First-principles data

rev-vdW-DF2 gives AgAl10Cu in C2/m a near-Fermi-level density of states (DOS, window half-width ≈ 0.4 eV) of 0.376 states/eV per atom.

BEEF-vdW predicts that Ta4Zr in P-1 has a near-Fermi-level density of states (DOS, window half-width ≈ 0.4 eV) of 1.415 states/eV per atom.

BLYP gives AgPt4Ti5 in Pmmm a near-Fermi-level density of states (DOS, window half-width ≈ 0.4 eV) of 1.073 states/eV per atom.

DFT-LDA predicts that Au4Cd3La2Zn in C222 has a near-Fermi-level density of states (DOS, window half-width ≈ 0.4 eV) of 0.531 states/eV per atom.

HSE12s predicts that Y3AgAu2Cu3In3 in Imm2 has a near-Fermi-level density of states (DOS, window half-width ≈ 0.4 eV) of 0.295 states/eV per atom and an energy relative to the composition-weighted average of YAgCuIn and YAuCuIn in their F-43m forms of -0.071 meV per atom.

r2SCAN meta-GGA gives Ag2Li3Lu3Zn in P-6 a near-Fermi-level density of states (DOS, window half-width ≈ 0.4 eV) of 0.733 states/eV per atom, a maximum zone-centre vibrational frequency of the computational cell of 389.1 cm-1 and an energy relative to the composition-weighted average of LiLuZn and LiLuAg in their P-62m forms of 1.054 meV per atom.

BEEF-vdW gives AlB2-type YB2 in P6/mmm a near-Fermi-level density of states (DOS, window half-width ≈ 0.4 eV) of 0.337 states/eV per atom.

HSE06 hybrid DFT gives BiDy2Pt2Sb in P-4m2 a near-Fermi-level density of states (DOS, window half-width ≈ 0.4 eV) of 0.510 states/eV per atom, a degree of spin polarisation around EF of -79.91 % and a maximum local spin moment of 5.043 Bohr magnetons.

rev-vdW-DF2 gives Ge2S3Te in Pmn21 (on the lattice of Sn2S3Te) a near-Fermi-level density of states (DOS, window half-width ≈ 0.4 eV) of 0.521 states/eV per atom.

r2SCAN meta-GGA predicts that BiNb3 in Pm-3n has a near-Fermi-level density of states (DOS, window half-width ≈ 0.4 eV) of 0.573 states/eV per atom and a maximum zone-centre vibrational frequency of the computational cell of 209.3 cm-1.

r2SCAN meta-GGA predicts that Al6NbRh4Ta in I4/mmm has a near-Fermi-level density of states (DOS, window half-width ≈ 0.4 eV) of 0.345 states/eV per atom.

GGA-PBEsol predicts that EuGe2IrRu in F222 has a near-Fermi-level density of states (DOS, window half-width ≈ 0.4 eV) of 1.565 states/eV per atom, a degree of spin polarisation around EF of 73.34 %, a maximum zone-centre vibrational frequency of the computational cell of 276.2 cm-1 and a maximum local spin moment of 6.692 Bohr magnetons.